r²SCAN+rVV10 gives the reaction Si-H* + AlEt3 → Si-AlEt2* + C2H6 (ligand exchange on a hydrogen-ended surface) on Si(100)-(2×1):H, one H per surface dimer atom (A = 1.18 nm² per surface cell) (remark: not checked against measurements) a forward reaction barrier from the adsorbed state of 0.78 eV, an apparent activation energy (TS relative to the separated reactants) of 0.11 eV, a reverse barrier from the adsorbed products of 1.29 eV and an Ea,overall incl. desorption (largest energy increase from any state to a later one) of 0.78 eV.

rev-vdW-DF2//r²SCAN+rVV10 gives the etch step (*O)3Si(OH) + HCl(g) → (*O)3SiCl + H2O(g) (HCl replacing OH) on amorphous SiO2 with 1.4 free OH per nm² (at the Si that starts bonded to O at 1.62, O at 1.64, O at 1.64 and O at 1.66 Å, whose 1.62 Å bond breaks, 1.45 nm² cell) (remark: r2SCAN+rVV10 missed its lab check on barriers; one patch of a glass that a learned potential made; one site of one small amorphous model; other bonds change too; the surface is metastable, as it has a lower form) a ΔE‡ relative to the adsorbed reactants of 1.12 eV, an E(TS) − E(separated reactants) of 0.75 eV and a reverse barrier from the adsorbed products of 0.97 eV.

optB88-vdW//r²SCAN+rVV10 gives the reaction Ru(dmbd)(CO)3 → Ru(dmbd)(CO)2* + CO (Ru(dmbd)(CO)3 = tricarbonyl(2,3-dimethylbutadiene)ruthenium) on amorphous Si3N4, surface groups: 4.3 NH2/nm² + 4.3 NH/nm² (A = 1.16 nm² per cell) (remark: r2SCAN+rVV10 missed its lab check on barriers; its edge-sharing tetrahedra may be unusually reactive; one patch of a glass that a learned potential made; the slab has a lower form) a transition-state energy relative to the adsorbed state of 1.68 eV and an apparent barrier (transition state vs. separated reactants) of 0.76 eV.

HSE06-D3(BJ)//r²SCAN+rVV10 with a CCSD(T) cluster correction predicts that the reaction SiH2Cl2(g) → SiH2Cl* + Cl* (dissociative adsorption; SiH2Cl goes to the Ge atom and Cl to the Si atom) at two bonded surface atoms (bare Si and bare Ge) on H-terminated Si(110) except at the reaction site (A = 1.25 nm² per surface cell) (remark: r2SCAN+rVV10 missed its lab check on barriers) has a forward reaction barrier from the adsorbed state of 0.24 eV, an apparent activation energy (TS relative to the separated reactants) of -0.17 eV, an Ea,rev of 2.00 eV and an overall barrier height, largest energy difference between any state and a later, higher one of 0.24 eV.